Computed values

1. CaAuAs (P-6m2), +3% uniaxial strain along [1-100]: r2SCAN volume 23 Å³/atom
2. GaAl2BN4 (I-4), at 2 GPa: PET-OMat-S (machine-learned potential) mean lattice thermal conductivity at 300 K 59.51 W/(m K), lattice thermal conductivity across the c axis at 300 K 63.79 W/(m K), lattice thermal conductivity along the c axis at 300 K 50.94 W/(m K), mean lattice thermal conductivity at 300 K with a single isotope of each element 63.05 W/(m K)
3. HfNbC (R3m), on the lattice of TiNbC: r2SCAN resistivity times mean free path, ρλ (in the basal plane) 11.06 10⁻¹⁶ Ω m², resistivity times mean free path, ρλ (along c) 8.180 10⁻¹⁶ Ω m²
4. D022 VNi3 (I4/mmm), +3.38% shear strain between [100] and [001]: LDA density of states within about 0.2 eV of the Fermi level 0.648 states/eV per atom, mean Fermi velocity 2.805 10⁵ m/s, energy relative to the unstrained cell 5.936 meV/atom, shear stress 5.375 GPa
5. AgBiW2O8 (I-4): MACE-MPA-0 (machine-learned potential) (remark: without LO-TO splitting) top optical phonon 842 cm-1
6. Y2CuO2 (I4/mmm), on the lattice of Y2AuO2: r²SCAN+D3(BJ) density of states within about 0.2 eV of the Fermi level 0.195 states/eV per atom
7. YPt4CuGa2 (P4/mmm): PBEsol elastic constant C33 254.2 GPa, elastic constant C44 53.52 GPa, Poisson's ratio (Hill average) 0.357, longitudinal speed of sound in a polycrystal 4.215 km/s, transverse speed of sound in a polycrystal 1.989 km/s, elastic Debye temperature 267.5 K
8. ZrIrSb (F-43m): PET-OMAD-S (machine-learned potential) lowest optical phonon at the zone centre (negative if imaginary) 161.7 cm⁻¹